Formula & Symmetry & System & Method & Remark & Result \\
\hline
cubic perovskite YAlO3 & Pm-3m & - & r2SCAN meta-GGA & without LO-TO splitting & maximum zone-center phonon frequency (no LO-TO splitting) 790 1/cm \\
Ni$_{5}$Ge$_{3}$ & C2/c, #15 & biaxial ε$_{∥}$ = -2%, (100) plane & DFT (PBE) & - & density of states N(E) averaged over approximately E$_{F}$ ± 0.4 eV 0.564 states/eV per atom; E$_{strain}$ 7.288 meV atom⁻¹; mean in-plane stress σ$_{∥}$ (positive = tensile) -5.234 GPa \\
ordered Na$_{0.5}$Li$_{0.5}$Ta$_{0.5}$Nb$_{0.5}$O$_{3}$ & R3, #146 & - & r2SCAN meta-GGA & - & direction-averaged hole mass m$_{h}$ (harmonic mean) 3.108 m_e \\
EuSrHfZrO$_{6}$ & F$\bar{4}$3m, #216 & - & LAK & - & magnetic moment per atom 0.70 Bohr magnetons per atom \\